Sr2CuO4 (No. 139) | PBEsol | density of states within about 0.2 eV of the Fermi level 0.590 states/eV per atom